Calculations on beta-diantimony tetroxide(100) (top layer a half layer of Sb, then O) with DFT (r2SCAN) yield a surface energy per unit area of 0.6 J m⁻². With DD-RSH-CAM, we obtain for interstitial H in Mg2OSe in Pmmn a trap level Et − Ev (+1/−1) of 2.69 eV and a trap depth Ec − Et (+1/−1) of 1.59 eV. Calculations on a vacancy on the W sublattice in hexagonal ordered W0.75Mo0.25S2 in P-6m2, hexagonal (at (0, 0, 0) on Wyckoff site 1a, growth optimized to form this defect) with r²SCAN+rVV10 with HSE06 band edges yield a ΔHf (EF = E_VBM + Eg/2) of 3.78 eV. Calculations on the (100) surface plane of orthorhombic rubidium chromate (Rb2CrO4) in Pnma, orthorhombic (top layer Rb, then O, from the bulk band edges) with hybrid DFT (HSE06) yield an ionization potential of 6.6 eV.